Calculated properties

PBE0-D3(BJ) run on gaseous cyclo[C(CH2)CHCHCHCH] finished: C-H distance = 1.08 Å, shortest C-C distance = 1.340 Å, longest C-C distance = 1.47 Å
ωB97X-D3(BJ) run on transition state of the gas-phase abstraction Ru(dmpd)2 + CH3 → Ru(CH3C(CH2)CHC(CH2)CH2)(dmpd) + CH4, doublet path; dmpd: 2,4-dimethylpentadienyl finished: C-H distance (breaking bond) = 1.29 Å, C-H Mayer bond order (breaking bond) = 0.56, C-H distance (forming bond) = 1.41 Å, C-H Mayer bond order (forming bond) = 0.49